Calculated properties

formula	system	method	remark	result
otherwise H-passivated Si(110) surface	reaction I* + H* → HI(g) (recombinative desorption) at two top atoms that face each other across a trough (Si-I and Ge-H), periodic surface cell, 1.25 nm²	r2SCAN+rVV10	-	change in zero-point energy on reaction to the separated products -0.09 eV
Si(110), with one H on each top Si atom	etch step (*Si)Si(OH)3 + OH(g) → *Si• + Si(OH)4(g) (OH• breaking the last Si-Si back bond; once the site has reacted with 2 H2O), 1.25 nm² cell	r2SCAN+rVV10	-	ZPE(separated products) − ZPE(separated reactants) 0.13 eV
Ni(111) at zero adsorbate coverage	etch step XeF2(g) → F (on 3 Ni) + XeF (on 2 Ni) (XeF2 breaking its Xe-F bond), 0.83 nm^2 surface supercell	r2SCAN+rVV10	-	change in zero-point energy from the separated reactants to the product -0.01 eV
(110) facet of ZnF₂	ligand transfer F* + BBr3 → Br* + BFBr2, which hands Br to a top Zn atom (originally bonded to 5 F), 1.65 nm^2 surface supercell	r2SCAN+rVV10	the product has a lower form	ZPE(separated products) − ZPE(separated reactants) 0.02 eV
amorphous SiC:H dielectric whose H atomic fraction is 42% (represented by Si₄₀C₄₄H₆₀)	reaction Si-C + HBr → Si-Br + H-C of one molecule with one Si-C bond, one site picked for a low TS, d(Si–C) = 1.9 Å, CN(attacked Si) = 4 C, CN(leaving C) = 4 Si, ∠Si–C–Si = 84°, 104°, 136° to the bond	r2SCAN+rVV10	the glass is a bond-switching model	reaction-energy zero-point correction ΔZPE (free gas and pristine glass as reference) 0.16 eV
(101) face of α-cristobalite (SiO₂) bearing 4.9 single silanols (≡Si–OH) per square nanometre	reaction O-SiH2(NHtBu)* + OH → O-SiH(NHtBu)* + H2O (hydrogen abstraction by a radical; following O-H* + SiH2(NHtBu)2 → O-SiH2(NHtBu)* + tBuNH2; the grafted Si is bonded to one O of the surface), slab area 1.63 nm² per cell	r2SCAN+rVV10	-	ΔE_ZPE of reaction, separated products minus separated reactants 0.09 eV
Pt(111) surface, no adsorbates or surface termination groups	reaction BH3 → BH2* + H* (dissociative adsorption), periodic surface cell, 1.07 nm²	r2SCAN+rVV10	its electronic state is in doubt; other bonds change too	zero-point correction to ΔE_rxn, from the separated reactants to the product 0.00 eV
glassy Al₃O₃N	reaction Al-O + H2 → Al-H + H-O of one molecule with one Al-O bond, at one 1.78 Å bond picked for a low product, with the attacked Al bonded to 4 O and 1 N, and the leaving O to 3 Al at angles of 131° and 134° to the bond	r2SCAN+rVV10	a learned potential made the glass; other bonds change too; the attacked bond doesn't fully break	reaction-energy zero-point correction ΔZPE (free gas and pristine glass as reference) 0.26 eV
amorphous La2Si2O7	reaction Si-O + H2S → Si-SH + H-O of one molecule with one Si-O bond, at one 1.65 Å bond picked for a low transition state, with the attacked Si bonded to 4 O, and the leaving O to 1 Si and 2 La at angles of 96° and 108° to the bond	r2SCAN+rVV10	a learned potential made the glass; other bonds change too; the molecule falls apart with no barrier; the attacked bond doesn't fully break	reaction-energy zero-point correction ΔZPE (free gas and pristine glass as reference) 0.15 eV
glassy In₂O₃	reaction In-O + HBr → In-Br + H-O of one molecule with one In-O bond, one site picked for a low TS, d(In–O) = 2.24 Å, CN(attacked In) = 5 O, CN(leaving O) = 4 In, ∠In–O–In = 97°, 101°, 135° to the bond	r2SCAN+rVV10	a learned potential made the glass; other bonds change too; the molecule falls apart with no barrier	reaction-energy zero-point correction ΔZPE (free gas and pristine glass as reference) 0.18 eV
otherwise H-passivated Ge(001)-2×1 surface	reaction Ge2H6(g) → GeH3* + GeH3* (dissociative adsorption; GeH3 goes to the B atom and GeH3 to the Ge atom) at the two atoms of one dimer (bare Ge and bare B), periodic surface cell, 2.56 nm²	r2SCAN+rVV10	other bonds change too; the product isn't quite the equation's	zero-point correction to ΔE_rxn, from the separated reactants to the product 0.00 eV
clean CuO(111)	ligand transfer O* + SF4 → O-SF3* + F*, which hands F to a top Cu atom (originally bonded to 3 O), 1.39 nm^2 surface supercell	r2SCAN+rVV10	r2SCAN+rVV10 distorts this crystal's cell	change in zero-point energy from the separated reactants to the product 0.01 eV
Ta(110) surface, no adsorbates or surface termination groups	reaction TaCl5 → TaCl4* + Cl* (dissociative adsorption), periodic surface cell, 1.23 nm²	r2SCAN+rVV10	other bonds change too	zero-point correction to ΔE_rxn, from the separated reactants to the product 0.02 eV
otherwise clean Ge(001)-2×1, strained by −3.0% in its plane	reaction SiH2* → SiH* + H* (decomposition of an adsorbed fragment; the group's H moves to a surface Ge atom that is bonded to its site) bridging neighbouring atoms of two dimers in one row (Ge and Ge), 2.41 nm² cell	r2SCAN+rVV10	a state with two lone dangling bonds may have a lower, spin-polarized form	zero-point energy correction to the reaction energy -0.03 eV
GaN(0001), with three Cl for every four top Ga atoms	etch step *GaCl + *N + HF(g) + HF(g) → *GaCl-F + *N-H + HF(g), where F is shared with Ga and Ga (HF splitting its H-F bond over GaCl and N, with a second HF as the proton's relay), at a site where one N atom starts bonded to Ga at 1.93, Ga at 1.94, Ga at 1.95, Ga at 1.98 Å, 1.05 nm² cell	r2SCAN+rVV10	other bonds change too; the polar slab has an unscreened field; the product isn't quite the equation's	ZPE(separated products) − ZPE(separated reactants) 0.12 eV
glassy Ta₂O₅	reaction Ta-O + CH3OH → Ta-OCH3 + H-O of one molecule with one Ta-O bond, at a typical Ta–O–Ta linkage of 145°, breaking bond 1.84 Å, target Ta bonded to 6 O, leaving O to 2 Ta	r2SCAN+rVV10	a learned potential made the glass; other bonds change too; the attacked bond doesn't fully break; includes a lasting rearrangement of the glass	reaction-energy zero-point correction ΔZPE (free gas and pristine glass as reference) 0.12 eV
(110) facet of MgF₂	ligand transfer F* + SnCl4 → Cl* + SnFCl3, which hands Cl to a top Mg atom (originally bonded to 5 F), 1.58 nm^2 surface supercell	r2SCAN+rVV10	the product has a lower form	ZPE(separated products) − ZPE(separated reactants) 0.00 eV
fluorinated rutile SnO₂ (110) facet with 9.3 × 10¹⁴ F atoms/cm²	ligand transfer F* + Sn(acac)2 → acac* + SnF(acac), which hands acac to a top Sn atom (originally bonded to 5 O and 1 F), 1.29 nm^2 surface supercell	r2SCAN+rVV10	sensitive to the slab's thickness	ZPE(separated products) − ZPE(separated reactants) 0.00 eV
sphalerite-type ZnS(110) with one H₂S per topmost Zn, of which one third are split into SH and H	etch step *Zn + *SH + HI(g) → *Zn-I + H2S(g) (HI turning SH into H2S), 1.22 nm^2 surface supercell	r2SCAN+rVV10	-	ZPE(separated products) − ZPE(separated reactants) 0.02 eV
θ-TaN(0001)-Ta termination, clean	etch step O3(g) → O (on 3 Ta) + O2 (near the surface, with no covalent bond to it) (O3 breaking its O-O bond), 0.89 nm^2 surface supercell	r2SCAN+rVV10	its electronic state is in doubt; the surface is metastable, as it has a lower form	change in zero-point energy from the separated reactants to the product 0.01 eV
glassy MgSiO₃	reaction Si-O + HCl → Si-Cl + H-O of one molecule with one Si-O bond, one site chosen for a low-lying TS, bond length 1.55 Å, attacked Si neighbors: 4 O, leaving O neighbors: 1 Si + 1 Mg, Si–O–Mg angle: 151°	r2SCAN+rVV10	a learned potential made the glass; other bonds change too; the molecule falls apart with no barrier; the attacked bond doesn't fully break	reaction-energy zero-point correction ΔZPE (free gas and pristine glass as reference) 0.18 eV
Ru(10-10) + 1.1 Cl nm⁻² (terrace)	etch step *RuCl3 + *Cl → RuCl4(g) (the Ru is an adatom, and takes Cl from the terrace), 0.92 nm^2 surface supercell	r2SCAN+rVV10	a structure isn't fully relaxed; r2SCAN+rVV10's magnetism here may be an artefact; the open-shell product is less sure	zero-point vibrational energy correction to the reaction energy, final state the separated products -0.02 eV
hydroxylated (010) surface of β-Ga₂O₃ with terminal and bridging OH densities of 5.8 and 5.8 nm⁻², respectively	reaction O-GaEt2* + O → O-GaEt(CH2CH2)* + OH (hydrogen abstraction by a radical; following O-H* + GaEt3 → O-GaEt2* + C2H6; the grafted Ga is bonded to one O and one OH of the surface), periodic surface cell, 1.37 nm²	r2SCAN+rVV10	-	ZPE contribution to the overall reaction energy, with reactants and products both at infinite separation -0.12 eV
mono-H diamond(100)-(2×1), one H per dimer atom	etch step (*C)2(*CH)CH + F2(g) → (*C)(*CH)CHF + *CF (F2 breaking the C-C back bond), 1.01 nm^2 surface supercell	r2SCAN+rVV10	other bonds change too	change in zero-point energy from the separated reactants to the product 0.08 eV
LiF(100)	ligand transfer F* + Ga(NMe2)3 → NMe2* + GaF(NMe2)2, which hands NMe2 to a top Li atom (originally bonded to 5 F), 1.18 nm² cell	r2SCAN+rVV10	the product has a lower form	ZPE(separated products) − ZPE(separated reactants) 0.04 eV
TiN(111)-Ti termination, bare	etch step Cl2(g) → 2 Cl (each on 3 Ti) (Cl2 breaking its Cl-Cl bond), 0.93 nm^2 surface supercell	r2SCAN+rVV10	its electronic state is in doubt; r2SCAN+rVV10's magnetism here may be an artefact	change in zero-point energy from the separated reactants to the product 0.05 eV